With PBE, we obtain for ScRbCl₃ in P6₃/mmc a density of 2.75 g/cm³, an energy above competing phases of 23 meV/atom, a cohesive energy of 3.82 eV/atom and a states at Fermi level of 0.46 per eV per atom.